crystal, case, theory, remark, "electron affinity (from the bulk band edge, mean of both faces) [eV]"
a free-standing (100) film of 6 cation layers cut from monoclinic (P21/c) ZrO2, with 1 × (O replaced by 2 Cl) on each face per 28 Å² cell, r2SCAN+rVV10, not checked against measurements; the k-mesh can miss a band edge, 4.76